First-principles data

Within r²SCAN+rVV10, Sn2GeS6 (R-3) (at 4 GPa) is found to have a relative volume change of -8.920 %. Within DFT-r2SCAN, MgNi4Ga3 (R-3m) (at 8 GPa) is found to have a relative volume change of -4.640 %. Al$_2$In$_3$N$_4$Sb (R3m) (external pressure of 4.5 GPa) was studied in DFT-r2SCAN, where its relative volume change equals -3.740 %. Within DFT-r2SCAN, Hf$_4$Ru$_3$Zn (P4/mmm) (external pressure of 8 GPa) is found to have a relative volume change of -4.004 %. Within DFT-r2SCAN, ordered In$_{2.5}$Ga$_{0.5}$Te$_4$ (I-4) (external pressure of 0.5 GPa) is found to have a relative volume change of -1.641 %. Ca$_2$S$_2$Se$_2$Zr (I4/mmm) (external pressure of 1 GPa) was studied in DFT-r2SCAN, where its relative volume change equals -1.571 %. Co$_{13}$Ti$_3$ (P-6m2) (external pressure of 16 GPa) was studied in DFT-r2SCAN (remark: doubtful), where its relative volume change equals -6.623 %. CS$_2$ (P4$_2$/mnm) (external pressure of 0.5 GPa) was studied in HSE06+D3, where its relative volume change equals -10.96 %. Within DFT-r2SCAN, ordered Ge$_{2.5}$Si$_{2.5}$C$_2$ (R3m) (external pressure of 4 GPa) is found to have a relative volume change of -4.070 %. ordered Hf$_{0.75}$Zr$_{0.25}$Se$_{0.75}$Te$_{1.25}$ (P3m1) (external pressure of 3 GPa) was studied in r²SCAN+D3(BJ), where its relative volume change equals -7.900 %. Within DFT-HSE06, chalcopyrite As$_2$GeMg (external pressure of 2 GPa) is found to have a relative volume change of -3.050 %. LuN$_2$Y (P-3m1) (external pressure of 16 GPa) was studied in DFT-r2SCAN, where its relative volume change equals -7.452 %. Within DFT-r2SCAN, GeNiTi (P-62m) (external pressure of 10 GPa) is found to have a relative volume change of -5.083 %. SnHfMoS6 (P3m1) (at 2 GPa) was studied in r²SCAN+rVV10, where its relative volume change equals -4.781 %. Within DFT-r2SCAN, Sn8Si7C (R3m) (at 4 GPa) is found to have a relative volume change of -5.271 %. ordered Cd$_{0.375}$Zn$_{0.625}$Te (R3m) (external pressure of 3 GPa) was studied in DFT-r2SCAN, where its relative volume change equals -5.635 %.